* Co2Cu2In2BiSb (space group Pm): LDA E_form 0.06 eV/atom
* L10 VIr: MS1 density of states within about 0.4 eV of the Fermi energy 0.984 states/eV per atom
* Mg6InGa5 (space group C2/m), (010) facet, 12.9 Å film: r2SCAN (remark: doubtful) density of states within about 0.2 eV of the Fermi energy 0.355 states/eV per atom
* CaMg5La4 (space group P4/mmm), (110) surface, 11.1 Å film: PBEsol work function φ 3.16 eV
* AlB2-type HfB2 (space group P6/mmm), Cu substituting for Hf, 1 in 8: PBEsol substitution energy E_sub 5.20 eV
* Hf4ZnInN2 (space group P-6m2), Ni substituting for Zn, 1 in 4: HSE06 substitution energy E_sub 0.43 eV
* PdTe2 (space group Pnma), neutral missing palladium atom (V_Pd), 24-atom cell: PBEsol density of states within about 0.4 eV of the Fermi energy 0.473 states/eV per atom
* NbVCo2Ge2 (space group Pm), neutral vanadium-on-niobium antisite (site 4 of 4), 48-atom cell: DSH+SOC calculated largest gap near EF 1.091 eV, calculated energy of the lowest unoccupied state relative to the highest occupied state 1.091 eV
* V2AuS4 (space group Imm2), (110) surface, 15.3 Å film: HSE06 calculated band gap 0.00 eV
* MoInO4 (space group P21/c): HSE06 largest atomic spin magnetic moment 0.896 μB
* K2HgCl4 (space group C2/m), (001) facet, 6.9 Å film: HSE06 ionization energy 6.86 eV
* CaVGe3 (space group P63/mmc), (10-10) facet, 10.6 Å film: HSE06 (remark: doubtful: it includes the strain energy of another functional's geometry) surface energy γ 0.92 J/m²
* Y2RhZn6 (space group P-3m1), (11-20) facet, 11.1 Å film: r2SCAN surface energy γ 1.31 J/m²
* orthorhombic BaSi2 (space group Pnma), Cl substituting for Si (site 1 of 3), 6.25% Cl: LDA calculated energy of the lowest unoccupied state relative to the highest occupied state 0.000 eV
* MgGa2Se2Te2 (space group P1): PBEsol harmonic average of the effective mass of holes over crystal directions 0.578 m_e, Hill-averaged shear modulus GH 16.65 GPa, modulus of elasticity (Hill average) 42.40 GPa, ν (Hill average) 0.273, isotropic aggregate VP 3.316 km s⁻¹, vt (polycrystal) 1.852 km s⁻¹
* RuCu (space group P-6m2): r2SCAN lattice parameter a 2.618 angstrom, c 4.331 angstrom, ρ_calc 10.63 g/cm3, average nearest-neighbor distance 2.618 angstrom, smallest interatomic separation 2.618 angstrom